Computed values

Formula  Space group  Case  Theory  Formation enthalpy [eV]
Sn2Ge3Si7  P3m1  neutral Ge-on-Si antisite (site 7 of 7), 36-atom cell, from the pure elements  r²SCAN  -0.05